Simulation summary

PBEsol on HSE06 geometries run on monoclinic HfO2 (P21/c, monoclinic), Lu–Nb complex (Lu_Hf–Nb_Hf), charge +1, spin 1/2, about C1 symmetry, nucleus: Lu with 7 O at 2.15 to 2.33 Å, part of the defect, 2.33 Å from the atom with the most spin finished: net spin on the atom (in its Voronoi cell) = 0.005 electrons
DFT-HSE06 run on 4H-SiC (P63mc), Cl on C's site next to N on C's site, 4H polytype, charge +1, spin 1/2, on the hexagonal site of C and the hexagonal site of C, about C1 symmetry, nucleus: Si with 3 C at 1.83 Å, 1 Cl at 2.43 Å and 2 Si at 2.64 Å, with the most spin finished: net spin on the atom (in its Voronoi cell) = 0.309 electrons, net s spin on the atom (in its PAW sphere) = 0.013 electrons, net p spin on the atom (in its PAW sphere) = 0.129 electrons, net d spin on the atom (in its PAW sphere) = 0.015 electrons